TiSn₃S₃Se₅ [P3m1], +1.6% uniaxial strain along [1-100]
functional: optPBE-vdW
strain energy: 1.555 meV/atom
uniaxial stress (+ tensile, − compressive): 1.377 GPa